[r²SCAN molecular dynamics] surface of amorphous HfO2, initially bare, where 7.5 O per nm² are each replaced by 2 F, recoil ejection of HfF5 from the surface, HfF5 kicked as a unit along the outward surface normal, shared ligands included, bound by 2 Hf-F and 4 F-Hf bonds, Hf 1.82 Å below the topmost atom, 1.19 nm² supercell, T = 0 K, one 16.5 eV recoil trajectory (remark: may be off, as the trajectory didn't conserve energy well; a learned potential made the glass): magnetic moment within the HfF5's atomic spheres (at 15.78 fs) = 0.00 μB, magnetic moment within the HfF5's atomic spheres (at 31.91 fs) = 0.00 μB, magnetic moment within the HfF5's atomic spheres (at 50.57 fs) = 0.00 μB, magnetic moment within the HfF5's atomic spheres (at 73.06 fs) = 0.00 μB, magnetic moment within the HfF5's atomic spheres (at 95.57 fs) = 0.00 μB, magnetic moment within the HfF5's atomic spheres (at 118.37 fs) = 0.00 μB
[r2SCAN] amorphous In-Ga-Zn oxide (In:Ga:Zn = 2:2:1), In atom (with a share of the trapped electrons; neighbours O at 2.07, 2.26, 2.37 and 2.56 Å; nearest metal In at 2.82 Å; 3.34 Å from the defect) at interstitial H (charge -1; as a hydroxyl; nearest metals In at 2.6 Å, Ga at 2.7 Å, In at 2.8 Å, Ga at 2.8 Å and In at 2.8 Å) (remark: a learned potential made the glass; metals trap two of the electrons, and in HSE06 such forms are almost never as stable as charge +1; includes a lasting rearrangement of the glass): gain of s electrons in the atom's sphere (relative to the same atom without the defect) = 0.20
[TASK on r²SCAN geometries] MgZnO2:Ce (space group Pmc2₁) with Ce substituting 12.5% of Mg, [Ce_Mg] = 2.6×10²¹ cm⁻³, long-range-ordered alloy, regularly spaced neutral dopants, constrained to the pristine r2SCAN cell, no SO coupling (remark: not checked against measurements): Fermi level above the conduction band edge (undoped host with as many electrons in rigid bands) = 1.484 eV, density of states at the Fermi level (undoped host with as many electrons in rigid bands) = 3.4e+21 per eV per cm³
[r²SCAN with half a core hole] amorphous Ga-Zn oxide (Ga:Zn = 1:5), O atom (neighbours Zn at 1.83 Å (which has 4 O), Zn at 1.90 Å (4 O), Zn at 1.90 Å (4 O); 3.15 Å from the defect) at an O vacancy (charge 0; the missing O was bonded to 4 Zn; nearest metals Zn at 1.4 Å, Zn at 1.9 Å, Zn at 1.9 Å, Ga at 3.3 Å and Zn at 3.5 Å), 1 eV broadening, energy scale calibrated to ZnO's measured peak (remark: such values missed their lab check; a learned potential made the glass): onset of the O K-edge absorption (where the cross-section reaches 0.25 Mb) = 531.74 eV, centroid of the O K-edge absorption (over 528 to 548 eV) = 538.91 eV, peak energy of the O K-edge absorption (1st of 2 peaks) = 536.8 eV, peak energy of the O K-edge absorption (2nd of 2 peaks) = 545.7 eV
[LAK on r²SCAN geometries] amorphous In-Ga oxide (In:Ga = 2:1), In atom (bonded to 5 O and 1 H; to 5 O without the defect; 2.29 Å from the defect) at interstitial H (charge -1; as H on metal; nearest metals In at 1.9 Å, In at 2.3 Å, Ga at 3.0 Å, Ga at 3.1 Å and In at 3.2 Å) (remark: such values missed their lab check, which had only other elements; a learned potential made the glass; usually not the lowest form at this charge): quadrupole coupling C_Q of ¹¹⁵In = -335 MHz
[PBEsol] hydroxylated (101) face of α-cristobalite SiO2 with 4.9 OH nm⁻² present as single silanols, band of the O-H stretch of weakly hydrogen-bonded OH bonded to Si (the lower in wavenumber of 2 such; one mode per cell) at the reacting site before the step O-H* + Hf(MeCp)2Me(OMe) → O-Hf(MeCp)Me(OMe)* + MeCpH, computational cell 1.6 nm² in area (remark: not checked against measurements; rough, from few k-points): infrared intensity (per cell, summed over both in-plane directions) = 540 km/mol
[transition-state theory on r²SCAN+rVV10] GeSe2 in non-crystalline form, reaction Ge-Se + H2O → Ge-OH + H-Se of one molecule with one Ge-Se bond, single 2.34 Å bond picked for low TS energy, attacked Ge 4-fold coordinated by Se, leaving Se 2-fold coordinated by Ge, bond angle at that Se 103° (remark: not checked against measurements; a learned potential made the glass; the highest of 2 saddles; rough, as the saddle's unstable mode wasn't resolved; no tunnelling or back reaction): log10 of the prefactor in s⁻¹ (including the zero-point term, 25 °C) = 12.6, log10 of the rate constant in s⁻¹ (once the molecule is beside the bond, 400 °C) = 9.5, log10 of the rate per bond in s⁻¹ (in equilibrium with the gas at 1 bar, 400 °C) = 1.8, log10 of the prefactor in s⁻¹ (including the zero-point term, 400 °C) = 11.9, log10 of the rate constant in s⁻¹ (once the molecule is beside the bond, 900 °C) = 10.3, log10 of the rate per bond in s⁻¹ (in equilibrium with the gas at 1 bar, 900 °C) = 3.0
[RPBE on r²SCAN+rVV10 geometries] short-circuited IrO2(100)/Hf0.5Zr0.5O2(001)/IrO2(100) capacitor with a polar Pca2_1 film and O-terminated electrodes, 8 cation planes thick, ordered alloy, rutile IrO2 strained to fit the film, abrupt single-domain model, polarization counted from cubic fluorite, with 1/2 O added and 1/2 H added for each outermost cation at its top interface, polarized toward the top interface (remark: not checked against measurements; sensitive to spin): out-of-plane electric field in the film (negative if it opposes the polarization) = 0.7 MV/cm
[rev-vdW-DF2] reaction Co(tmeda)Cl2* → Co(CH3N(CH2)CH2CH2N(CH3)CH3)Cl2* + H* on Si-terminated CoSi2(111) precovered with 8.1 Cl per nm², 1.49 nm² cell, tmeda: tetramethylethylenediamine (remark: this method missed its lab check on clean surfaces' barriers; the surface itself rearranges; the barrier may be far too high, as the path may not begin at the reactant's lowest pose): activation barrier from the adsorbed reactant = 2.42 eV
[HSE06-D3(BJ)//r²SCAN+rVV10] clean (110) face of GeO2 in the tetragonal rutile structure, etch step CF3I(g) → CF3 (on 1 O) + I (on 1 Ge) (CF3I breaking its C-I bond), simulation box with 1.07 nm² in-plane area (remark: sensitive to the slab's thickness): theoretical gap of the thin slab with its surface states (before the step) = 3.49 eV, highest occupied level of the slab (before the step, relative to vacuum) = -9.18 eV, lowest unoccupied level of the slab (before the step, relative to vacuum) = -5.68 eV, theoretical gap of the thin slab with its surface states (at the transition state) = 2.14 eV, theoretical gap of the thin slab with its surface states (with the products adsorbed) = 1.90 eV
[r²SCAN+rVV10] single Y adatom on the Pt(111) surface (remark: this method missed its lab check on barriers; the program warned about an electronic state): hopping diffusion barrier in the easiest direction = 0.145 eV
[r²SCAN on HSE06 geometries] hexagonal La2O3, silicon replacing lanthanum, charge 0, spin 1/2, about Cs symmetry, nucleus: La with 7 O at 2.33 to 2.84 Å, 3.8 Å from the atom with the most spin (remark: hardly checked against measurements for such a metal; this charge is never the stable one; probably depends on the cell's size; the orbital term is left out, and may be large; the isotropic part lacks core polarization): isotropic ¹³⁹La hyperfine coupling a = 58.4 MHz, axial ¹³⁹La hyperfine coupling b (A∥ = a + 2b) = 4.59 MHz